Calculated properties

Within DFT (r2SCAN), an interstitial Zn solute atom in hydrogenated amorphous silicon carbonitride SiCN:H (39% H) (charge +1, mean over cells' lowest sites) (remark: this method missed its lab check; the glass is a bond-switching model) is found to have a minimum interatomic distance to Zn of 2.10 angstrom.
Nb-site Zn impurity at the edge dislocation (b = 1/2⟨111⟩) in cubic Nb [Im3̄m] (Burgers vector 1/2⟨111⟩, line along ⟨112⟩, glide plane (110), one defect per 8.0 Å of line) was studied in DFT-PBEsol, where its distance between Zn and its closest neighboring atom in the bulk equals 2.83 angstrom and its q_Löwdin(Zn), bulk equals 1.07 e.
an extra zinc atom in amorphous SiOₓ where x = 1.75 (charge +1, mean over cells' lowest sites) was studied in DFT (r2SCAN) (remark: this method missed its lab check; the glass is a bond-switching model), where its minimum interatomic distance to Zn equals 2.15 angstrom.
Ni-site Zn impurity at the edge dislocation (b = 1/2⟨110⟩) in cubic Ni [Fm3̄m] (Burgers vector 1/2⟨110⟩, line along ⟨112⟩, glide plane (111), one defect per 8.7 Å of line) was studied in RPBE, where its distance between Zn and its closest neighboring atom in the bulk equals 2.54 angstrom, its q_Löwdin(Zn), bulk equals 0.89 e and its Hirshfeld moment on the Zn atom in the bulk crystal equals 0.05 μB.
Within DFT (r2SCAN), Zn_Ga at the As core of the 30° Shockley partial dislocation in cubic GaAs [F4̄3m] (Burgers vector 1/6⟨112⟩, line along ⟨110⟩, glide plane (111), core structure: glide set, with its core atoms paired along the line, one defect per 16.0 Å of line) is found to have a distance between Zn and its closest neighboring atom at the core, charge -1 of 2.45 angstrom, a net atomic charge of Zn at the dislocation core from Löwdin population analysis, charge state -1 of 1.24 e, a distance r from the core center, most stable site, charge state -1 of 1.8 angstrom and a percentage excess in Voronoi volume, in the pristine core, at its preferred site in charge state -1 of 8.4 %.
Within DFT (r2SCAN), interstitial Zn at the Frank partial of interstitial type in Si [Fd-3m] (Burgers vector 1/3⟨111⟩, line along ⟨110⟩, fault plane (111), core structure: 5/7 ring, with every atom fourfold, one defect per 15.4 Å of line) is found to have a distance between Zn and its closest neighboring atom at the core, charge 0 of 2.28 angstrom, a net atomic charge of Zn at the dislocation core from Löwdin population analysis, charge state 0 of 1.15 e, a distance r from the core center, most stable site, charge state 0 of 2.1 angstrom and a percentage excess in Voronoi volume, in the pristine core, at its preferred site in charge state 0 of 2.4 %.
Substitutional Zn on the Ru site at a prismatic ⟨a⟩ edge dislocation in hexagonal Ru [P6₃/mmc] (Burgers vector 1/3⟨11-20⟩, line along [0001], glide plane (1-100), one defect per 8.5 Å of line) was studied in DFT-PBEsol, where its shortest bond length of Zn at the dislocation core equals 2.61 angstrom, its Loewdin partial charge of the zinc atom at the dislocation core equals 0.97 e, its core-centre distance of the minimum-energy site equals 1.6 angstrom and its excess Voronoi volume of its most stable site in the clean dislocation core equals 21.2 %.